Simulation summary

When Mg-site Co (Co(Mg)) in Mg1 Mo1 N2 (P6_3/mmc, hexagonal) is calculated with r2SCAN with HSE06 band edges, the ε(-/0) − E_v is 0.65 eV and the E_c − ε(-/0) is 0.59 eV.

We ran r²SCAN on interstitial Cr (Cr(i)) diffusion in As1 B1 (zinc-blende, singly positive, unpaired electrons: 5) (remark: this method missed its lab check) and found that its migration energy barrier for 3D percolation is 1.71 eV.

When a self-trapped hole in CaSn(BO3)2 (R-3) is calculated with r²SCAN, the self-trapping energy E_ST is 0.75 eV, the height of the level above the top of the valence band is 2.02 eV and the distortion energy E_dist is 1.27 eV.

We ran r2SCAN with HSE06 band edges on a Sr vacancy defect (Va(Sr)) in O7 Sr2 V2 (C2/m, monoclinic) (at the allowed chemical potentials that minimize its formation energy) and found that its defect formation energy at mid-gap is 2.24 eV.

We ran r²SCAN on a self-trapped hole in O4 Sn3 (P4_2/mbc, tetragonal) and found that its self-trapping energy E_ST is 0.19 eV, its height of the level above the top of the valence band is 0.86 eV and its distortion energy E_dist is 0.67 eV.

When Ni1 P4 Si3 (I-42m, tetragonal) is calculated with r²SCAN, the minimum nickel–phosphorus bond distance d_min is 2.15 angstrom and the minimum silicon–phosphorus bond distance d_min is 2.26 angstrom.

When the (10-10) surface of Ca5V3O12(O2) (P63/m) (ending in CaO2 over Ca2O3) is calculated with r²SCAN, the electron work function is 4.80 eV.

When Se-site N (N(Se)) in Cu1 Ga1 Mg2 Se4 (I-42m, tetragonal) is calculated with HSE06 (remark: further charges may be stable), the ε(-/0) − E_v is 0.42 eV and the E_c − ε(-/0) is 1.79 eV.

We ran r²SCAN on the (111) surface of NbBe2 (Fd-3m) (ending in 3 Be over Nb) and found that its electron work function is 5.11 eV.

When a Hg-on-Cd antisite defect (Hg(Cd)) in ordered Hg0.25Cd0.75Te (I-42m, tetragonal) (2b position, fractional coordinates 0, 0, 0.5, optimal growth conditions for forming the defect) is calculated with r2SCAN+rVV10 with HSE06 band edges, the defect formation energy at mid-gap is 0.01 eV.

We ran r2SCAN+rVV10 on the Te3 Tl2 (10-1) surface (C2/c, monoclinic) (terminated by Te over Tl) and found that its displacement of surface tellurium atoms away from the middle of the slab is -0.09 angstrom.

When a random alloy of LaV0.5Pd0.5O3 (Pnma, orthorhombic) is calculated with r2SCAN+U, the average sphere-integrated spin moment magnitude per V atom is 0.73 μB.

We ran r²SCAN on a random alloy of Zr0.75Mn0.25O2 (P2_1/c, monoclinic) and found that its energy of mixing is 67.6 meV per atom, its ΔH_mix/[x(1 − x)] is 1.081 eV per shared site, its total spin moment per atom is 0.00 μB per atom, its density ρ is 5.70 g/cm³ and its volume expansion relative to Vegard's rule is -0.1 %.

We ran r²SCAN on the Al–Si complex (Al(Y)–Si(Y)) in cubic Y2O3 (remark: the host may rearrange around Al_Y–Si_Y(+3)) and found that its ε(2+/3+) − E_v is -0.10 eV.

When the (100) surface of FeTe2 (Pa-3) (ending in Te over Fe) is calculated with r²SCAN, the surface energy per unit area is 0.31 J/m^2.

We ran r2SCAN with HSE06 band edges on O-site N (N(O)) in beta-Ca2SiO4 (Wyck. 4e, frac. coords [0.33, 0.75, 0.31]) and found that its ε(+/2+) − E_v is 0.93 eV, its E_c − ε(+/2+) is 5.71 eV, its ε(0/+) − E_v is 1.16 eV, its E_c − ε(0/+) is 5.48 eV, its ε(-/0) − E_v is 2.52 eV and its E_c − ε(-/0) is 4.12 eV.